Within DFT (r2SCAN), Cl on C's site at the C core of the basal 90° Shockley partial in SiC (P63mc) (4H polytype, Burgers vector 1/3⟨1-100⟩, line along ⟨11-20⟩, glide plane (0001), core structure: glide set, with the double-period reconstruction, one defect per 12.3 Å of line) (remark: not checked against measurements) is found to have a (0/-1) transition level above the bulk valence band maximum for the defect in bulk material of 2.45 eV.
Within HSE06 on r2SCAN geometries, Mn on In's site at the P core of the perfect 60° dislocation in indium phosphide (F-43m) (Burgers vector 1/2⟨110⟩, line along ⟨110⟩, glide plane (111), core structure: glide set, with a 5/7 ring and a single period, one defect per 16.7 Å of line) (remark: not checked against measurements; includes the potential of a charged line, which depends on the cell) is found to have a core-site defect level (+2/0) above bulk Ev of 0.86 eV and a core-site defect level (0/-1) above bulk Ev of 1.00 eV.
Gold on the aluminum sublattice at the Sb-core 30° Shockley partial dislocation in aluminum antimonide (F-43m) (Burgers vector 1/6⟨112⟩, line along ⟨110⟩, glide plane (111), core structure: glide set, with its core atoms paired along the line, one defect per 17.5 Å of line) was studied in HSE06 on r2SCAN geometries (remark: not checked against measurements; includes the potential of a charged line, which depends on the cell), where its core-site defect level (0/-1) above bulk Ev equals 0.59 eV and its core-site defect level (-1/-2) above bulk Ev equals 0.97 eV.
Within DFT (r2SCAN), Pd on Si's site at the perfect screw dislocation in Si (Fd-3m) (Burgers vector 1/2⟨110⟩, line along ⟨110⟩, core structure: glide set, reconstructed with a double period, one defect per 15.4 Å of line) (remark: not checked against measurements) is found to have a (+1/0) transition level above the bulk valence band maximum for the defect in bulk material of 0.24 eV and a (0/-1) transition level above the bulk valence band maximum for the defect in bulk material of 0.66 eV.
Within DFT (r2SCAN), Zn_i at the Al-terminated core of the 90° Shockley partial in aluminum arsenide (F-43m) (Burgers vector 1/6⟨112⟩, line along ⟨110⟩, glide plane (111), core structure: glide set, with the double-period reconstruction, one defect per 16.1 Å of line) (remark: not checked against measurements) is found to have a (+2/0) transition level above the bulk valence band maximum for the defect in bulk material of 1.06 eV.
Oxygen on the nitrogen sublattice at a threading screw dislocation with b = [0001] in aluminum nitride (P6_3mc) ([0001] Burgers vector, [0001] line, energetically preferred core among those found, defect–defect distance along the line 10.0 Å) was studied in DFT (r2SCAN) (remark: not checked against measurements), where its core-site defect level (+1/0) above bulk Ev equals 2.76 eV, its core-site defect level (0/-1) above bulk Ev equals 2.88 eV and its (+1/-1) transition level above the bulk valence band maximum for the defect in bulk material equals 4.61 eV.
Phosphorus on the boron sublattice at the As-core 30° Shockley partial dislocation in boron arsenide (F-43m) (Burgers vector 1/6⟨112⟩, line along ⟨110⟩, glide plane (111), core structure: glide set, with its core atoms paired along the line, one defect per 13.5 Å of line) was studied in DFT (r2SCAN) (remark: not checked against measurements), where its core-site defect level (+1/0) above bulk Ev equals 0.25 eV, its (+2/+1) transition level above the bulk valence band maximum for the defect in bulk material equals 0.65 eV and its (+1/0) transition level above the bulk valence band maximum for the defect in bulk material equals 1.06 eV.
Within DFT (r2SCAN), the O vacancy at the threading screw (c-type) dislocation in zinc oxide (P6_3mc) ([0001] Burgers vector, [0001] line, energetically preferred core among those found, defect–defect distance along the line 10.4 Å) (remark: not checked against measurements) is found to have a (+2/0) transition level above the bulk valence band maximum for the defect in bulk material of 0.70 eV.
Within DFT (r2SCAN), nickel on the gallium sublattice at the As-core 30° Shockley partial dislocation in gallium arsenide (F-43m) (Burgers vector 1/6⟨112⟩, line along ⟨110⟩, glide plane (111), core structure: glide set, with its core atoms paired along the line, one defect per 16.0 Å of line) (remark: not checked against measurements; includes the potential of a charged line, which depends on the cell) is found to have a core-site defect level (0/-1) above bulk Ev of 0.18 eV.
Interstitial Ag at the full screw dislocation core in zinc sulfide (F-43m) (Burgers vector 1/2⟨110⟩, line along ⟨110⟩, core structure: shuffle set, in the middle of a six-membered ring, one defect per 15.2 Å of line) was studied in DFT (r2SCAN) (remark: not checked against measurements), where its core-site defect level (+1/0) above bulk Ev equals 2.04 eV, its core-site defect level (0/-1) above bulk Ev equals 2.17 eV and its (+1/-1) transition level above the bulk valence band maximum for the defect in bulk material equals 2.66 eV.
Ag on Ge's site at the 90° Shockley partial in Ge (Fd-3m) (Burgers vector 1/6⟨112⟩, line along ⟨110⟩, glide plane (111), core structure: glide set, with the single-period reconstruction, one defect per 16.1 Å of line) was studied in HSE06 on r2SCAN geometries (remark: not checked against measurements; an electronic state is unsure), where its (-2/-3) transition level above the bulk valence band maximum for the defect in bulk material equals 0.71 eV.